DFT results

formula, system, method, remark, result
amorphous SiO₂ with a surface OH density of 4.1 nm⁻², "etch step (*O)3SiF + HBr(g) → (*O)2SiBrF + *OH (HBr breaking the Si-O back bond), at the silicon atom that originally has one 1.58 Å Si-F bond and 1.60, 1.61 and 1.63 Å Si-O bonds, losing the 1.63 Å bond, 1.45 nm² per cell", transition-state theory on HSE06-D3(BJ)//r2SCAN+rVV10 with a ωB97M-V cluster correction, "r2SCAN+rVV10 missed its lab check on barriers; one patch of a glass that a learned potential made; one site of one small amorphous model; the reference surface relaxed to a lower form; the surface is metastable, as it has a lower form", log10 of the forward rate per vacant site (s⁻¹) from the gas at a reactant partial pressure of 1 Torr and 25 °C -16.7; log10 of the forward rate per vacant site (s⁻¹) from the gas at a reactant partial pressure of 1 Torr and 250 °C -8.5; log10 of the forward rate per vacant site (s⁻¹) from the gas at a reactant partial pressure of 1 Torr and 600 °C -4.0; decadic logarithm of the barrier-crossing rate constant in s⁻¹ from the adsorbed state at 25 °C -12.1; decadic logarithm of the barrier-crossing rate constant in s⁻¹ from the adsorbed state at 250 °C -1.9; decadic logarithm of the barrier-crossing rate constant in s⁻¹ from the adsorbed state at 600 °C 3.4
reconstructed m-HfO₂(001) (initially bare) with 11.4 O→S substitutions per nm², "recoil ejection of Hf from the surface, kick along the outward normal to the Hf atom, which has 2 Hf-O and 5 Hf-S bonds to the surface and lies 1.36 Å below the highest atom, 1.06 nm² cell at 0 K, one trajectory after a recoil of 21.3 eV, the departing fragment being the kicked atoms with any ligands that hung on them, less any that have broken away", r2SCAN molecular dynamics, -, KE_⊥ of the departing fragment at 10.59 fs 19.84 eV; KE_⊥ of the departing fragment at 22.62 fs 17.06 eV; KE_⊥ of the departing fragment at 35.52 fs 15.14 eV; KE_⊥ of the departing fragment at 46.81 fs 13.86 eV; KE_⊥ of the departing fragment at 61.08 fs 12.16 eV; KE_⊥ of the departing fragment at 73.75 fs 10.46 eV